DFT results

| crystal | symmetry | functional | n(Ni 3d) per atom summed over filled states | nickel 3d band centre (filled states only, Fermi level at zero) [eV] | n(P 3p) per atom summed over filled states | phosphorus 3p band centre (filled states only, Fermi level at zero) [eV] | n(S 3p) per atom summed over filled states | sulfur 3p band centre (filled states only, Fermi level at zero) [eV] |
|---|---|---|---|---|---|---|---|---|
| NiPS | Pca21, #29 | r²SCAN | 8.7 | -3.12 | 3.4 | -4.72 | 4.5 | -5.00 |